Computed values

Within PBEsol, Al$_3$Ga [P2$_1$/m] is found to have a density of states within about 0.2 eV of the Fermi energy of 0.394 states/eV per atom.
EuCd$_2$As$_2$ [P$\bar{3}$m1, trigonal] was studied in PBEsol (remark: doubtful), where its density of states within about 0.2 eV of the Fermi energy equals 0.267 states/eV per atom and its spin polarization ratio near the Fermi energy equals 84.04 %.
a hexagonal MoP(11$\bar{2}$0) slab (9.6 Å film) was studied in PBE, where its density of states within about 0.2 eV of the Fermi energy equals 0.899 states/eV per atom.
Within PBE, the (11-20) surface of Y2C electride [R-3m] (9.0 Å film) is found to have a density of states within about 0.2 eV of the Fermi energy of 1.008 states/eV per atom.
Within PBE, a NbTaC$_2$(11$\bar{2}$0) slab [R$\bar{3}$m] (4.7 Å film) is found to have a density of states within about 0.2 eV of the Fermi energy of 0.596 states/eV per atom.
Within PBEsol, a NbMnAs$_2$(11$\bar{2}$0) slab [P$\bar{3}$m1] (6.8 Å film) is found to have a density of states within about 0.2 eV of the Fermi energy of 0.815 states/eV per atom, a spin polarization ratio near the Fermi energy of -25.43 % and a maximum atom-resolved spin moment of 3.398 Bohr magnetons.
An ultrathin sheet of FeS [P4/nmm] (1 layer) was studied in rev-vdW-DF2, where its density of states within about 0.2 eV of the Fermi energy equals 0.512 states/eV per atom.
The (110) surface of MoSi2-type Au2Al [I4/mmm] (7.0 Å film) was studied in PBE, where its density of states within about 0.2 eV of the Fermi energy equals 0.312 states/eV per atom.
Within r2SCAN, TaNbC [P3m1] is found to have a density of states within about 0.2 eV of the Fermi energy of 0.245 states/eV per atom and a Fermi-surface average of v$_F$ of 3.684 10⁵ m/s.
a rock-salt YAs(001) slab [Fm$\bar{3}$m] (23.0 Å film) was studied in PBEsol, where its density of states within about 0.2 eV of the Fermi energy equals 0.113 states/eV per atom.
A two-dimensional (2D) nanosheet of tetragonal Co1 Fe1 Te2 [P$\bar{4}$m2] (thickness of 3 layers) was studied in LDA (remark: doubtful), where its density of states within about 0.2 eV of the Fermi energy equals 0.722 states/eV per atom.
Within r2SCAN, the (101) surface of SrFe2As2 [I4/mmm] (7.5 Å film) is found to have a density of states within about 0.2 eV of the Fermi energy of 0.495 states/eV per atom, a spin polarization ratio near the Fermi energy of 14.46 % and a maximum atom-resolved spin moment of 2.596 Bohr magnetons.